Compound, Space group, System, Method, Vacuum work function [eV], lab value
(101) PtAl surface, P4/mmm, 12.8 Å film, DFT-PBE, 4.85, -
(100) BiAs surface, C2/m, 7.2 Å film, DFT-PBEsol, 4.41, -
(100) HfSiSe surface, P4/nmm, 8.9 Å film, DFT-PBEsol, 4.65, -
(010) PtPdSi₂ surface, P2₁/m, 5.3 Å film, rev-vdW-DF2, 4.89, -
(001) cubic ZrN surface, -, 9.2 Å film, DFT-PBE, 2.18, ZrN (Fm-3m): work function 3.9 eV
(100) SrLaBi surface, I4/mmm, 7.3 Å film, DFT-PBE, 2.84, -
PbBi, P21/m, "(010) surface, 4.5 Å film", DFT-PBEsol, 3.85, -
In, -, "slab model of the (001) surface, about 12 Å thick, with Mg for the outermost In", DFT-PBEsol, 3.40, -
Pd, Fm-3m, "(111) surface, 20.5 Å film", DFT-PBE, 5.25, "work function 5.16 eV (single crystal, (111) face)"
(010) Hf₃ZrCN surface, Amm2, 11.3 Å film, DFT (r2SCAN), 3.48, -
TaMoTe₄, -, two-dimensional crystal, PBEsol+SOC, 4.93, -
(001) Zr₂N surface, P4₂/mnm, 4.9 Å film, rev-vdW-DF2, 3.52, -